- freestanding Hf0.5Zr0.5O2 membrane with (112) faces and 8 cation layers, derived from the tetragonal P42/nmc polymorph, indexed on a 3.6 × 3.6 × 5.2 Å cell, Hf and Zr in alternate planes, with 3 × (O replaced by NH) on each face per 37 Å² cell: r²SCAN+rVV10 (remark: not checked against measurements; rough, as the bare film leaves this phase) substitution energy relative to the clean slab, per O replaced by NH, with NH3 as reactant and H2O as by-product (negative if exothermic) 1.005 eV
- polar o-phase (Pca21) ZrO2 (001) film with 8 layers of metal ions and vacuum on both sides, polar axis c, with 2 H2O taken up on each face and 1 × (H⁺ taken off on the positive face and H⁺ added on the negative face) per 27 Å² cell: LDA on r²SCAN+rVV10 geometries (remark: not checked against measurements; rough, as the bare film leaves this phase) E_ads(H2O) per cell vs. the bare slab (negative = favourable) -8.161 eV
- polar o-phase (Pca21) HfO2 (001) film with 6 layers of metal ions and vacuum on both sides, polar axis c, with 4 H2O taken up on each face per 26 Å² cell, faces named by its polarization as cut: HSE06 on r²SCAN+rVV10 geometries (remark: the same calculation in r2SCAN+rVV10 missed its lab check; the film left that phase as it relaxed, and what it became depends on the search; rough, as the bare film leaves this phase) mean H2O uptake energy per molecule, relative to the adsorbate-free film (negative if downhill) -0.893 eV